Simulation summary

Crystal, Space group, Functional, Remark, Highest zone-center phonon frequency [cm⁻¹]
AsTe, I4/mmm, DFT (LDA), without LO-TO splitting, 205
BeZn₃S₄, P-4m2, DFT-PBEsol, without LO-TO splitting, 562